First-principles data

- reaction Ir(hfac)(CO)2(g) + 5/2 CH3OH(g) → Ir(s) + 5/2 CHCF(g) + 2 CO2(g) + 5/2 HCHO(g) + 7/2 HF(g), hfac: hexafluoroacetylacetonate: ωB97M(2) with measured sublimation enthalpies (remark: the same calculation in ωB97M-V missed its lab check) 298 K reaction enthalpy 7.43 eV